Calculated properties

Compound  Symmetry  Theory  Result
HgAuF5  P-1  r2SCAN+rVV10 shifted to the HSE06 gap  refractive index n (λ → ∞) 1.84; ion-clamped dielectric constant 3.40; 589 nm refractive index 1.88; birefringence in the long-wavelength limit 0.303; birefringence value (Δn) at λ = 589 nm 0.332; Abbe no. 29
PbB12H12  P31c  r2SCAN shifted to the HSE06 gap  refractive index n (λ → ∞) 1.94; ion-clamped dielectric constant 3.75; 589 nm refractive index 1.99; birefringence in the long-wavelength limit 0.013; birefringence value (Δn) at λ = 589 nm 0.014; Abbe no. 27
ZnBeSe2  Pmn21, orthorhombic  r2SCAN shifted to the HSE06 gap  refractive index n (λ → ∞) 2.42; ion-clamped dielectric constant 5.84; 589 nm refractive index 2.53; birefringence in the long-wavelength limit 0.035; birefringence value (Δn) at λ = 589 nm 0.042; Abbe no. 18
SmTeI  Pmmn, orthorhombic  r2SCAN+rVV10 shifted to the HSE06 gap  refractive index n (λ → ∞) 2.50; ion-clamped dielectric constant 6.25; 589 nm refractive index 2.81; birefringence in the long-wavelength limit 0.246; birefringence value (Δn) at λ = 589 nm 0.459; direct absorption edge (α = 1 μm⁻¹) 2.71 eV
Li3CuZr2S6  C2/m  r2SCAN shifted to the HSE06 gap  refractive index n (λ → ∞) 2.77; ion-clamped dielectric constant 7.70; 589 nm refractive index 3.81; birefringence in the long-wavelength limit 0.347; birefringence value (Δn) at λ = 589 nm 1.439; direct absorption edge (α = 1 μm⁻¹) 1.80 eV
KPbCrCl6  P312, trigonal  r2SCAN+U+rVV10 shifted to the HSE06 gap  refractive index n (λ → ∞) 1.83; ion-clamped dielectric constant 3.35; 589 nm refractive index 1.88; birefringence in the long-wavelength limit 0.070; birefringence value (Δn) at λ = 589 nm 0.080; Abbe no. 23
Tl3(HSeO4)(SeO4)  Cm, monoclinic  r2SCAN shifted to the HSE06 gap  refractive index n (λ → ∞) 1.91; ion-clamped dielectric constant 3.65; 589 nm refractive index 1.95; birefringence in the long-wavelength limit 0.054; birefringence value (Δn) at λ = 589 nm 0.058; Abbe no. 29
TiF4  C2/c, monoclinic  r2SCAN+rVV10 shifted to the HSE06 gap  refractive index n (λ → ∞) 1.61; ion-clamped dielectric constant 2.60; 589 nm refractive index 1.63; birefringence in the long-wavelength limit 0.075; birefringence value (Δn) at λ = 589 nm 0.079; Abbe no. 48